Compound, System, Functional, Remark, "E_TS(covered) − E_TS(clean), both relative to the gas phase [eV]"
reaction HCOOH* → HCO* + OH* on Mo(110) precovered with 1.7 PhEt per nm², "1.75 nm² cell, PhEt: ethylbenzene", optB88-vdW//rev-vdW-DF2, the same calculation in rev-vdW-DF2 missed its lab check on clean surfaces' barriers; the search may have missed a lower arrangement of the layer; the clean surface's cell may differ in width, 0.11
"MoSi2(112) surface reaction SiH3Cl* → SiH3* + Cl* (tetragonal structure, Si-terminated slab, 16.9 at./nm² of preadsorbed Si)", 1.24 nm² cell, optB88-vdW//rev-vdW-DF2, the same calculation in rev-vdW-DF2 missed its lab check on clean surfaces' barriers; the layer has a lower arrangement that the search missed; the surface itself rearranges; counts from the reactant's rearranged layer; it binds differently on the clean surface, 0.23